{"compound": "tetragonal Hf₃O₉Pb₂Sn", "space_group": "P4/mmm, #123", "method": "r²SCAN+rVV10", "remark": "doubtful: it includes the strain energy of another functional's geometry", "energy of formation [eV per atom]": -2.82}